[r2SCAN+rVV10] HNEtMe adsorbed on bare Ge(100), with buckled dimers (p(2×2)), coverage 0.78 per nm², intact (remark: this method missed its lab check): adsorption energy E_ads (negative = exothermic) = -1.66 eV
[dielectric-dependent r2SCAN hybrid on r2SCAN geometries] GaN in P63mc, Si on Ga's site at the perfect basal screw dislocation, Burgers vector 1/3⟨11-20⟩, line along ⟨11-20⟩, core structure: shuffle set, in the middle of a six-membered ring, one defect per 12.7 Å of line (remark: the same calculation in r2SCAN missed its lab check in Si): segregation energy to the dislocation for charge state +1, sign chosen so that positive means attraction = 0.12 eV